Simulation summary

formula & symmetry & case & theory & remark & result \\
\hline
hydroxylated monoclinic HfO2(001), with 7.6 bridging OH per nm² & - & surface Hf atom (bonded to 6 O, and to N of the adsorbate; 1.1 Å below the adsorbate-free surface's top heavy atom) beside the adsorbed product of the step O-Hf(C5H5)(NMe2)2* + H2O → O-Hf(C5H5)(NMe2)(OH)* + HNMe2 (earlier: HfCp(NMe2)3 binds at O-H and loses NMe2 as HNMe2), coverage 0.95 per nm² & r2SCAN ΔSCF on r2SCAN+rVV10 geometries & its lab check passed, but had no case like this; the product may have lower forms; less sure for a transition metal in a compound & Hf 4f7/2 binding energy shift relative to the substrate peak 0.14 eV; initial-state contribution to the Hf 4f7/2 core-level shift relative to the substrate peak 0.12 eV; Hf 4f7/2 XPS shift due to final-state effects, measured from the substrate's own peak 0.02 eV \\
Ti2N & P42/mnm & Cl migration by the interstitial mechanism, at rest Cl takes a site of N and pushes that atom out & RPBE on rescaled r2SCAN geometries & not checked against measurements; the lowest interstitial has a host atom off its site, which may take a high barrier to reach; in the undisturbed crystal it would dissolve less, bind to vacancies more strongly and perhaps move faster; reaching this path from the most stable site may cost more & diffusion barrier along [001] without ZPE correction 0.24 eV; diffusion barrier along [001] with r2SCAN zero-point correction 0.22 eV \\
intermediate of the gas-phase protolysis Rh(hfac)(CO)2 + N2H4 → Rh(NH2NH)(CO)2 + Hhfac & - & singlet, whose only reacting bonds are the old H-N and the new Rh-N; Hhfac: hexafluoroacetylacetone (enol), hfac: hexafluoroacetylacetonate & PW6B95-D3(BJ)//ωB97X-D3(BJ) & not checked against measurements & enthalpy change from the free reactants at 298 K 10.0 kJ/mol \\
pristine Ru(0001) & - & band of the antisymmetric N-C stretch of CH3 bonded to N (mixed with the rock of CH3 bonded to N; the 3rd highest in wavenumber of 3 such; 2 modes per cell) at the reacting site after the step Ti(NMe2)4 → Ti(NMe2)3* + NMe2*, 1.0 nm² per periodic cell & r2SCAN+rVV10 & such values missed their lab check in r2SCAN+rVV10; the product may have lower forms & lowest harmonic normal-mode frequency within the band 1032 cm^-1; ω$_{harm}$ (highest mode of the band) 1042 cm^-1 \\
hexagonal La$_{2}$O$_{3}$ & No. 164 & defect pair of a hafnium atom occupying a lanthanum lattice site and an oxygen monovacancy (HfLa–VO), charge 0, spin 1/2, on the O site with 4 La at a mean 2.39 Å, about Cs symmetry, nucleus: La with 7 O at 2.37 to 2.88 Å, 3.75 Å from the atom with the most spin, mean of 2 alike & r2SCAN on HSE06 geometries & hardly checked against measurements for such a metal; this charge is never the stable one; the orbital term is left out, and may be large; the isotropic part lacks core polarization & A$_{iso}$(¹³⁹La) -14.7 MHz; b(¹³⁹La) (A∥ = a$_{iso}$ + 2b) 2.37 MHz \\
dissociation of adsorbed AlH(CH$_{3}$)$_{2}$ into adsorbed Al(CH$_{3}$)$_{2}$ and H on Al/Rh-terminated RhAl(110) at a preadsorbed Rh coverage of 15.8 nm⁻² & - & slab cell with a surface area of 1.01 nm² & r2SCAN+rVV10//rev-vdW-DF2 & the same calculation in rev-vdW-DF2 missed its lab check on clean surfaces' barriers; an adsorbed state may be short-lived; the top lies below the separated reactants or products & activation energy of the reverse reaction from the separately adsorbed products -0.09 eV \\
adsorbate-free β-Si$_{3}$N$_{4}$(0001) & - & Si atom (in C2H8NSi; bonded to 2 H and N, and to N of the surface) of reacted SiH3(NMe2) (split into C2H8NSi (on N and Si) and H (on Si)), at a coverage of 0.67/nm² & r2SCAN+rVV10 & the surface is metastable, as it has a lower form; other products may be lower & Si-H bond length (min) 1.47 angstrom; d$_{max}$(Si–H) 1.48 angstrom; length of the Si–N bond 1.84 angstrom; adsorbate–surface Si–N bond length 1.70 angstrom; height above the topmost non-hydrogen atom of the adsorbate-free surface 1.2 angstrom \\
one Ge atom inserted into a silicon-rich a-SiN:H network containing 13% hydrogen & - & lowest-energy site per supercell, averaged over supercells & DD-PBE0 on r2SCAN geometries & not checked against measurements; the glass is a bond-switching model & transition level (2+/0) above E$_{v}$ 0.86 eV \\
reaction Al(CH3)* → Al* + CH3* on Al/Cu-terminated θ-CuAl2(101) & - & - & harmonic transition-state theory on RPBE//rev-vdW-DF2 & - & log10(k$_{f}$/s⁻¹) at 200 °C 1.7; log10(k$_{f}$/s⁻¹) at 300 °C 3.4; log10(k$_{f}$/s⁻¹) at 400 °C 4.6; log10 of the reverse reaction rate per site in s⁻¹ at unit coverages and 300 °C 6.0 \\
hydrolysis of the Ge-H bond of Ge(GeH$_{3}$)(SiH$_{3}$)$_{2}$-H (SiGe cluster model) in water & - & model with 3 extra explicit waters, reacting directly in pure water without forming an adduct & ωB97M-V/SMD//B3LYP-D4 & this method missed its lab check & ΔG$_{RC}$ relative to isolated reactants (T = 25 °C) 20.9 kJ/mol; activation free energy ΔG‡ for Ge–H scission with Ge–O bond formation and H transfer at 25 °C (referenced to infinitely separated reactants) 193.9 kJ/mol; G(product complex) − G(separated reactants) at 25 °C 29.1 kJ/mol \\
InGaZnO$_{4}$ quenched into the amorphous state at 270 K ps⁻¹ & - & O atom (neighbours Ga at 1.94 Å (which has 3 O), In at 2.11 Å (5 O), In at 2.20 Å (5 O), In at 2.28 Å (6 O); 3.57 Å from the defect) at an O vacancy holding one H (charge 0; as H on metal; the missing O was bonded to 2 In and 1 Ga; nearest metals Ga at 1.9 Å, In at 2.3 Å, Zn at 2.7 Å, In at 2.7 Å and In at 3.6 Å) & HSE06 on r2SCAN geometries & a learned potential made the glass; it may ionize in a larger cell; this form is never the stable one in HSE06 & s-channel spin population in the atom's projector augmented-wave sphere 0.009 electrons; p-electron spin moment of the atom within its PAW sphere 0.041 electrons \\
amorphous In-Ga-O with In:Ga = 1:2 & - & O atom (bonded to 3 Ga; 2.71 Å from the defect) at interstitial H (charge -1; as H on metal; nearest metals Ga at 1.6 Å, In at 2.5 Å, Ga at 2.7 Å, Ga at 2.8 Å and In at 3.5 Å) & LAK on r2SCAN geometries & such values missed their lab check; a learned potential made the glass; usually not the lowest form at this charge; includes a lasting rearrangement of the glass & nuclear quadrupole coupling constant C_Q of ¹⁷O 4.75 MHz \\
bare Rh(111) & - & ordered monolayer of the amine C10H6F17N (R-NH2 → RNH2*, R = 1H,1H,2H,2H-perfluorodecyl), 2.68 molecules per nm², 1 per cell & optB88-vdW on rev-vdW-DF2 geometries & not checked against measurements & ΔE$_{rxn}$ per molecule (vs uncoated surface + gas, negative if favourable) -2.39 eV \\
wurtzite GaN & P63mc & Ca on Ga's site, charge +1, spin 1, about Cs symmetry, nucleus: Ga with 4 N at 1.91 to 1.98 Å, 1.98 Å from the atom with the most spin, mean of 2 alike & r2SCAN on HSE06 geometries & - & nuclear quadrupole coupling constant (NQCC) of gallium-69 19.3 MHz; ∫(ρ↑ − ρ↓) dV over the atom's Voronoi cell -0.006 electrons \\
chlorinated α-Al$_{2}$O$_{3}$ (0001), terminal Cl at 5.1 nm⁻², bridging OH at 5.1 nm⁻² & - & C atom (in C9H24HfN3; bonded to 2 H, N and C; one of 3 alike) of the adsorbed product of the step O-H* + Hf(NEtMe)4 → O-Hf(NEtMe)3* + HNEtMe, at a coverage of 0.73/nm² & r2SCAN+rVV10 & the product may have lower forms & C-H bond length (min) 1.09 angstrom; d$_{max}$(C–H) 1.10 angstrom; length of the C–N bond 1.48 angstrom; bond distance R(C–C) 1.52 angstrom; height above the topmost non-hydrogen atom of the adsorbate-free surface 2.8 angstrom \\
a-Ta$_{3}$N$_{5}$ & - & reaction Ta-N + H2S → Ta-SH + H-N of one molecule with one Ta-N bond, at one 2.01 Å bond picked for a low transition state and as typical, with the attacked Ta bonded to 5 N, and the leaving N to 3 Ta at angles of 101° and 141° to the bond & PBE0-D3(BJ) on r2SCAN+rVV10 geometries & a learned potential made the glass & calculated Γ-point band gap of the cell before the molecule is introduced 3.05 eV \\
amorphous In-Ga oxide (In:Ga = 3:1) & - & O atom (bonded to 2 In and 1 Ga; 2.34 Å from the defect) at interstitial H (charge -1; as H on metal; nearest metals Ga at 1.6 Å, Ga at 2.9 Å, In at 2.9 Å, In at 3.0 Å and Ga at 3.2 Å) & r2SCAN & not checked against measurements; a learned potential made the glass; usually not the lowest form at this charge; without the cell's charged background, about 0.2 eV higher per unit of positive charge; with the core hole its sign may differ & initial-state ΔBE(O 1s) vs. the O mean in the defect-free film -0.08 eV; initial-state O 1s core-level binding energy shift relative to the same atom in the defect-free structure -0.13 eV \\
oxidative attack of aqueous H$_{2}$O$_{2}$, accompanied by the F⁻ ion, on the Si–Ge bond of the SiGe model cluster Si(OH)$_{3}$-GeH$_{3}$ & - & 3 extra waters included explicitly, relative to the preassociated etchant at 1 M, multistep oxidation path & PBE0-D3(BJ)/SMD//B3LYP-D4 & this method missed its lab check; the change with temperature is unreliable; ωB97M-V's barriers for Ge and SiGe are far above those from measured etch rates & log10 of the pseudo-first-order Eyring rate constant per bond in s⁻¹ at 80 °C and 1 mol/L preassociated etchant 4.9 \\
bare monoclinic WO3(001) & - & recoil ejection of WO from the surface, kick along the outward normal to the group WO as a whole, which has 5 W-O bonds to the surface and whose W lies 1.65 Å below the highest atom, 1.08 nm² cell at 0 K & r2SCAN & not checked against measurements & frozen-geometry removal energy E$_{rem}$ of neutral WO 19.54 eV \\
interstitial O in amorphous In-Ga-Zn oxide (In:Ga:Zn = 3:1:1) & - & Fermi level at the conduction band minimum, against ½O2 & HISS & a learned potential made the glass; not checked against measurements, and a related check on crystals missed & root-mean-square deviation of the formation energy from its site average, charge 0 0.26 eV \\
surface-fluorinated wurtzite ZnO(10-10), θ(F) = 11.9 nm⁻² & - & ligand transfer F* + SiHCl3 → Cl* + SiHFCl2, which hands Cl to a top Zn atom (originally bonded to 4 F and 1 O), 1.34 nm² slab cell & RPBE//r2SCAN+rVV10 & not checked against measurements; includes a rearrangement after desorption; the by-product is still bonded; the ligand ends on another atom; the surface is metastable, as it has a lower form & desorption energy of the gaseous reaction product -2.69 eV \\
Q³ α-cristobalite SiO$_{2}$(101) surface (4.9 SiOH nm⁻²) & - & band of the rock of CH3 bonded to N (the highest in wavenumber of 3 such; 3 modes per cell) at the reacting site after the step O-SiMe3* + Sn(NMe2)4 → O-Sn(NMe2)3* + SiMe3(NMe2) (earlier: SiMe3(NMe2) binds at O-H and loses NMe2 as HNMe2), 1.6 nm² per periodic cell & r2SCAN+rVV10 & such values missed their lab check in r2SCAN+rVV10; the product may have lower forms & lowest harmonic normal-mode frequency within the band 1244 cm^-1; ω$_{harm}$ (highest mode of the band) 1263 cm^-1; harmonic vibrational frequency for an electric field normal to the surface 1253 cm^-1; harmonic vibrational wavenumber for polarisation in the surface plane 1261 cm^-1 \\
HfZrO$_{4}$ & No. 7 & defect pair of a scandium atom occupying a hafnium lattice site and hydrogen in an interstitial position ($\mathrm{Sc_{Hf}}$–$\mathrm{H_{i}}$), ordered alloy, ground-state structure in each charge state & r2SCAN & not checked against measurements & lowest diagonal component of the elastic dipole tensor in its principal axes, for charge state -2 and a Fermi level at the valence band edge (positive if it swells the crystal) -2.2 eV; middle of the three eigenvalues of the elastic dipole P, charge state q = -2, Fermi level pinned at the VBM, P > 0 for expansion 7.7 eV; largest principal value of the elastic dipole tensor in charge state -2 with the Fermi level at the VBM (positive for lattice expansion) 12.7 eV \\
zincblende ZnSe & No. 216 & selenium monovacancy (VSe), net spin moment: 0 μB for charge +2, 1 μB for charge +1 & HISS & one charge is never the lowest (negative U); such values missed their lab check & ΔE$_{rel}$ at q = +2, initial geometry q = +1 1.07 eV \\